HSE06 + one-dimensional multiphonon theory gives a Hf monovacancy in monoclinic HfO2 (M_tot = 0 μ_B at q = -2, M_tot = 1 μ_B at q = -3, metastable state at q = -2) (remark: one charge is never the lowest (negative U); the carrier changes its orbital on the way; one vibration describes it poorly; the host also self-traps holes; other routes probably dominate; such values missed their lab check badly, and real capture can be far faster) a direct multiphonon capture cross-section at 300 K (hole capture at charge -3) of 2.2e-16 cm², a direct multiphonon capture cross-section at 150 K (hole capture at charge -3) of 3.9e-17 cm², a direct multiphonon capture cross-section at 450 K (hole capture at charge -3) of 4.6e-16 cm², a direct multiphonon capture coefficient at 300 K (hole capture at charge -3) of 1.5e-09 cm³/s and an activation energy of the capture cross-section near 300 K (hole capture at charge -3) of 0.06 eV. HSE06 + one-dimensional multiphonon theory gives a vacancy of N in wurtzite GaN (P63mc) (net spin 1 μB at charge +2 and 0 μB at charge +1) (remark: one charge is never the lowest (negative U); depends on where the coupling is taken; such values missed their lab check badly, and real capture can be far faster) a direct multiphonon capture cross-section at 300 K (hole capture at charge +1) of 5.2e-20 cm², a direct multiphonon capture cross-section at 150 K (hole capture at charge +1) of 4.6e-21 cm², a direct multiphonon capture cross-section at 450 K (hole capture at charge +1) of 1.5e-19 cm², a direct multiphonon capture coefficient at 300 K (hole capture at charge +1) of 5.2e-13 cm³/s and an activation energy of the capture cross-section near 300 K (hole capture at charge +1) of 0.08 eV. HSE06 + one-dimensional multiphonon theory gives an Ir interstitial in beta-Si3N4 (μ_tot(q = +2) = 1 μB, μ_tot(q = +1) = 2 μB) (remark: a lower electronic state was found; the carrier changes its orbital on the way; from an extrapolated curve; other routes probably dominate; depends on where the coupling is taken; such values missed their lab check badly, and real capture can be far faster) a direct multiphonon capture cross-section at 300 K (hole capture at charge +1) of 8.4e-22 cm², a direct multiphonon capture cross-section at 150 K (hole capture at charge +1) of 5.4e-23 cm², a direct multiphonon capture cross-section at 450 K (hole capture at charge +1) of 3.1e-21 cm², a direct multiphonon capture coefficient at 300 K (hole capture at charge +1) of 9.7e-15 cm³/s and an activation energy of the capture cross-section near 300 K (hole capture at charge +1) of 0.09 eV.